1. ZnCuCl<sub>4</sub> in P-4m2, point defect V<sub>Zn</sub><sup>×</sup>, 24-atom supercell: PBE+D3(BJ) average outward displacement of the defect's nearest neighbors -0.212 Å, greatest distance moved by any host atom 0.417 Å
2. ordered Mg<sub>0.5</sub>Zn<sub>0.5</sub>O in C2/m, (100) surface plane, t<sub>film</sub> = 12.9 Å: AM05 (remark: doubtful: it includes the strain energy of another functional's geometry) γ<sub>surf</sub> 1.05 J m⁻²
3. MnP-type nickel monosilicide, (110) surface plane, t<sub>film</sub> = 8.4 Å: DFT (PBE) computed electronic band gap 0.00 eV; vs expt.: bulk NiSi (Pnma): band gap = 0 eV (metallic, no gap)
4. magnesite (MgCO3) in R-3c, neutral Li interstitial, 40-atom cell, from the pure elements: DFT (PBE) defect formation enthalpy ΔH<sub>f</sub> 1.43 eV
5. BiPd<sub>2</sub>SrP in I4mm, (110) surface plane, t<sub>film</sub> = 8.9 Å: r2SCAN meta-GGA (remark: doubtful: the cells may differ in a second way, such as a distortion that only some of them made, so their differences needn't come from the stated change) γ<sub>surf</sub> 0.62 J m⁻²
6. Mg3ZnCd2Te6 in Cm, (010) surface, 6.8 Å film: DFT (PBEsol) computed minimum vertical band gap 1.883 eV
7. HgY in Pm-3m, (110) surface plane, t<sub>film</sub> = 13.0 Å: optB88-vdW work function 3.80 eV
8. Ta3Nb3HgSn in R3: LAK DOS within ~0.4 eV of E<sub>F</sub> 1.066 states/eV per atom
9. ordered Cd<sub>0.8</sub>Zn<sub>0.2</sub>Te in Cm, point defect V<sub>Cd</sub><sup>×</sup> (site 4 of 4), pure-element reservoirs, 30-atom supercell: PET-OMAD-S (machine-learned potential) defect formation enthalpy ΔH<sub>f</sub> 2.30 eV
10. ordered Cd<sub>0.5</sub>Zn<sub>0.5</sub>Te in R3m, point defect Sb<sub>Te</sub> (next to 3 Cd and 1 Zn), 1/14 substitution: PET-MAD-S 1.6 (machine-learned potential) substitution energy 1.45 eV
11. Pt<sub>3</sub>S<sub>3</sub>Te<sub>2</sub>Se, sheet: DFT (PBE) ⟨d<sub>NN</sub>⟩ 2.508 Å, separation of the outermost nuclei along the surface normal 2.674 Å, cell parameter a 6.501 Å, average bond length from Se to its 3 closest atoms 2.490 Å, average bond length from Te to its 3 closest atoms 2.639 Å
12. delafossite CuPrO<sub>2</sub>: DFT (PBE) net spin moment 0.50 Bohr magnetons per atom